{"formula": "trigonal AlB2N3", "sg": "P3m1", "case": "+2% biaxial strain in (11-20), no Poisson relaxation", "xc": "HSE06", "calculated min. direct gap [eV]": 5.611}
{"formula": "rhombohedral Sr4N2HCl", "sg": "R-3m", "xc": "r2SCAN", "calculated min. direct gap [eV]": 2.240}
{"formula": "monoclinic Si", "sg": "P21/m", "xc": "PBEsol", "calculated min. direct gap [eV]": 0.161, "measured": "Si (Fd-3m): smallest direct gap = 3.3 eV (298 K)"}
{"formula": "rhombohedral CsBiSTe", "sg": "R3m", "xc": "r2SCAN+SOC", "calculated min. direct gap [eV]": 0.895}